First-principles data

NdCd₂Mg (space group #225) by MACE-MPA-0 (machine-learned potential) → energy of mixing from Mg3Nd and Cd3Nd in the Fm-3m structure -89.65 meV/atom